First-principles data

AgSb$_{2}$As (P4mm) was studied in DFT-r2SCAN, where its mean Bader atomic volume of silver equals 21.2 Å3, its mean Bader atomic volume of antimony equals 26.1 Å3 and its mean Bader atomic volume of arsenic equals 23.9 Å3.
Within r2SCAN+rVV10, Ba3Ag2P4 (C2/m) is found to have a mean Bader atomic volume of barium of 26.3 Å3, a mean Bader atomic volume of silver of 22.8 Å3 and a mean Bader atomic volume of phosphorus of 25.0 Å3.
Within DFT-r2SCAN, CaAu$_{3}$Ga$_{3}$ intermetallic (P2$_{1}$/m) is found to have a mean Bader atomic volume of calcium of 13.4 Å3, a mean Bader atomic volume of gold of 24.5 Å3 and a mean Bader atomic volume of gallium of 16.0 Å3.
Within r2SCAN+rVV10, metatelluric acid (P2$_{1}$/c) is found to have a mean Bader atomic volume of hydrogen of 1.7 Å3, a mean Bader atomic volume of tellurium of 8.3 Å3 and a mean Bader atomic volume of oxygen of 13.6 Å3.
PbB$_{5}$O$_{7}$F$_{3}$ (Cmc2$_{1}$) was studied in DFT-r2SCAN, where its mean Bader atomic volume of lead equals 20.4 Å3, its mean Bader atomic volume of boron equals 1.3 Å3, its mean Bader atomic volume of oxygen equals 14.9 Å3 and its mean Bader atomic volume of fluorine equals 15.5 Å3.
EuRa$_{2}$SbO$_{6}$ (Fm$\bar{3}$m) was studied in DFT-r2SCAN, where its mean Bader atomic volume of radium equals 25.8 Å3, its mean Bader atomic volume of europium equals 14.4 Å3, its mean Bader atomic volume of antimony equals 8.9 Å3 and its mean Bader atomic volume of oxygen equals 14.0 Å3.
Within r2SCAN+rVV10, Rb3TaS4 (Pnma) is found to have a mean Bader atomic volume of rubidium of 28.6 Å3, a mean Bader atomic volume of tantalum of 14.6 Å3 and a mean Bader atomic volume of sulfur of 37.7 Å3.
Within r2SCAN+rVV10, Th$_{6}$As$_{2}$P$_{3}$S (C2/m) is found to have a mean Bader atomic volume of thorium of 23.1 Å3, a mean Bader atomic volume of arsenic of 29.6 Å3, a mean Bader atomic volume of phosphorus of 27.1 Å3 and a mean Bader atomic volume of sulfur of 26.0 Å3.
Sr6SnSi2 (Immm) was studied in DFT-r2SCAN, where its mean Bader atomic volume of strontium equals 25.2 Å3, its mean Bader atomic volume of tin equals 66.5 Å3 and its mean Bader atomic volume of silicon equals 44.0 Å3.
BaRh2Zn (Pmmn) was studied in DFT-r2SCAN, where its mean Bader atomic volume of barium equals 30.0 Å3, its mean Bader atomic volume of rhodium equals 23.5 Å3 and its mean Bader atomic volume of zinc equals 17.9 Å3.
Within r2SCAN+U, Sr2YFeO5 (Cmc21) is found to have a mean Bader atomic volume of strontium of 16.2 Å3, a mean Bader atomic volume of yttrium of 12.3 Å3, a mean Bader atomic volume of iron of 9.4 Å3 and a mean Bader atomic volume of oxygen of 15.0 Å3.
Within DFT-r2SCAN, Y$_{6}$P$_{2}$NS$_{3}$ (C2/m) is found to have a mean Bader atomic volume of yttrium of 14.9 Å3, a mean Bader atomic volume of phosphorus of 28.8 Å3, a mean Bader atomic volume of nitrogen of 18.9 Å3 and a mean Bader atomic volume of sulfur of 27.6 Å3.
the uranium osmium silicide UOs$_{2}$Si$_{2}$ (I4/mmm) was studied in DFT-r2SCAN, where its mean Bader atomic volume of uranium equals 19.4 Å3, its mean Bader atomic volume of osmium equals 20.4 Å3 and its mean Bader atomic volume of silicon equals 11.6 Å3.
Within DFT-r2SCAN, LaNb$_{6}$Sn$_{5}$ intermetallic (R$\bar{3}$m) is found to have a mean Bader atomic volume of lanthanum of 21.9 Å3, a mean Bader atomic volume of niobium of 18.0 Å3 and a mean Bader atomic volume of tin of 25.5 Å3.
Pt$_{2}$ZnIn$_{2}$ intermetallic (P$\bar{3}$m1) was studied in DFT-r2SCAN, where its mean Bader atomic volume of platinum equals 22.2 Å3, its mean Bader atomic volume of zinc equals 12.6 Å3 and its mean Bader atomic volume of indium equals 17.9 Å3.
CaNi$_{3}$Al$_{2}$ intermetallic (P6/mmm) was studied in DFT-r2SCAN, where its mean Bader atomic volume of calcium equals 13.1 Å3, its mean Bader atomic volume of nickel equals 20.0 Å3 and its mean Bader atomic volume of aluminum equals 8.2 Å3.
Within DFT-r2SCAN, the lanthanum chromium nitride LaCrN$_{2}$ (Cmce) is found to have a mean Bader atomic volume of lanthanum of 19.3 Å3, a mean Bader atomic volume of chromium of 10.2 Å3 and a mean Bader atomic volume of nitrogen of 13.3 Å3.
the tungsten iridium boride W$_{2}$Ir$_{3}$B$_{5}$ (Imm2) was studied in DFT-r2SCAN, where its mean Bader atomic volume of tungsten equals 11.9 Å3, its mean Bader atomic volume of iridium equals 16.2 Å3 and its mean Bader atomic volume of boron equals 6.8 Å3.
SrGaBi intermetallic (Pnma) was studied in r2SCAN+rVV10, where its mean Bader atomic volume of strontium equals 21.3 Å3, its mean Bader atomic volume of gallium equals 25.3 Å3 and its mean Bader atomic volume of bismuth equals 48.5 Å3.
Y2ZnAs (Amm2) was studied in DFT-r2SCAN, where its mean Bader atomic volume of yttrium equals 17.6 Å3, its mean Bader atomic volume of zinc equals 25.7 Å3 and its mean Bader atomic volume of arsenic equals 30.1 Å3.
Within DFT-r2SCAN, the barium copper silicide BaCu$_{2}$Si$_{2}$ (I4/mmm) is found to have a mean Bader atomic volume of barium of 23.2 Å3, a mean Bader atomic volume of copper of 15.4 Å3 and a mean Bader atomic volume of silicon of 20.1 Å3.
C$_{19}$H$_{10}$O$_{3}$ (P$\bar{1}$) was studied in r2SCAN+rVV10, where its mean Bader atomic volume of carbon equals 9.9 Å3, its mean Bader atomic volume of hydrogen equals 6.5 Å3 and its mean Bader atomic volume of oxygen equals 15.3 Å3.
Within DFT-r2SCAN, Mg$_{6}$Cu$_{7}$ intermetallic (R$\bar{3}$m) is found to have a mean Bader atomic volume of magnesium of 7.1 Å3 and a mean Bader atomic volume of copper of 21.4 Å3.
Pb6WO6(BO3)2 (Cmcm) was studied in r2SCAN+rVV10, where its mean Bader atomic volume of lead equals 23.6 Å3, its mean Bader atomic volume of tungsten equals 11.7 Å3, its mean Bader atomic volume of boron equals 1.5 Å3 and its mean Bader atomic volume of oxygen equals 15.2 Å3.
Within r2SCAN+rVV10, SrK$_{4}$P$_{2}$S$_{8}$ (Ibam) is found to have a mean Bader atomic volume of potassium of 21.4 Å3, a mean Bader atomic volume of strontium of 18.9 Å3, a mean Bader atomic volume of phosphorus of 9.9 Å3 and a mean Bader atomic volume of sulfur of 32.4 Å3.
dichromium pentoxide (P$\bar{1}$) was studied in r2SCAN+U+rVV10, where its mean Bader atomic volume of chromium equals 7.4 Å3 and its mean Bader atomic volume of oxygen equals 15.2 Å3.
Ni15Cu4Ga (P4/mmm) was studied in DFT-r2SCAN, where its mean Bader atomic volume of nickel equals 10.8 Å3, its mean Bader atomic volume of copper equals 10.5 Å3 and its mean Bader atomic volume of gallium equals 10.8 Å3.
Hf$_{2}$CoAl$_{8}$ intermetallic (P4/mmm) was studied in DFT-r2SCAN, where its mean Bader atomic volume of hafnium equals 16.6 Å3, its mean Bader atomic volume of cobalt equals 29.9 Å3 and its mean Bader atomic volume of aluminum equals 14.3 Å3.
Ga4BiAs3 (P-43m) was studied in r2SCAN+rVV10, where its mean Bader atomic volume of gallium equals 18.0 Å3, its mean Bader atomic volume of bismuth equals 35.8 Å3 and its mean Bader atomic volume of arsenic equals 29.6 Å3.
La$_{5}$N$_{4}$F (Immm) was studied in DFT-r2SCAN, where its mean Bader atomic volume of lanthanum equals 20.9 Å3, its mean Bader atomic volume of nitrogen equals 16.6 Å3 and its mean Bader atomic volume of fluorine equals 13.1 Å3.
Mg$_{6}$NiRh$_{2}$ intermetallic (P4$_{2}$/mnm) was studied in DFT-r2SCAN, where its mean Bader atomic volume of magnesium equals 6.6 Å3, its mean Bader atomic volume of nickel equals 23.8 Å3 and its mean Bader atomic volume of rhodium equals 42.4 Å3.
Within DFT-r2SCAN, Sr$_{4}$Ag intermetallic (Fdd2) is found to have a mean Bader atomic volume of strontium of 45.0 Å3 and a mean Bader atomic volume of silver of 67.9 Å3.